Compound	Space group	System	Functional	Remark	Result
HfZrC2	P4/mmm	-	PBEsol with spin–orbit coupling	-	λ_ep 0.16; relative contribution of the three lowest phonon branches to λ 21 %; superconducting T_c 0.00 K; anisotropic T_c 0.00 K; phonon-enhanced Sommerfeld coefficient 1.4 mJ/(K² mol of formula units); DOS at E_F summed over both spin channels 0.13 per eV per atom
CaAgSb	Pnma	holes	r²SCAN with spin–orbit coupling	The undoped crystal's own electrons and holes change the coefficient by 10 μV/K or more up to 10¹⁸ per cm³ at 300 K, up to 10¹⁹ at 600 K and up to 10¹⁹ at 900 K, and the second set's often at heavier doping and lower temperature too. Those values hang on the gap, and on giving electrons and holes the same relaxation time. r2SCAN usually makes a gap too narrow. HSE06 gives these bands a gap of 0.33 eV	absolute Seebeck coefficient S(T = 300 K) at doping level N = 1e+18 cm⁻³ 164 μV K⁻¹; absolute Seebeck coefficient S(T = 300 K) at doping level N = 1e+19 cm⁻³ 114 μV K⁻¹; absolute Seebeck coefficient S(T = 300 K) at doping level N = 1e+20 cm⁻³ 35 μV K⁻¹
SrGeOS₂	P2₁2₁2₁, No. 19	-	DFT-r2SCAN	-	single-axis rms displacement u_rms (Sr, 0 K) 0.048 Å; single-axis rms displacement u_rms (Ge, 0 K) 0.040 Å; single-axis rms displacement u_rms (O, 0 K) 0.060 Å; single-axis rms displacement u_rms (S, 0 K) 0.059 Å
RbDyS2	R-3m	at 300 K	r²SCAN+rVV10	-	lattice thermal conductivity along the a axis 5.5 W/m·K; κ_L along b 5.5 W/m·K; lattice thermal conductivity along [001] 3.0 W/m·K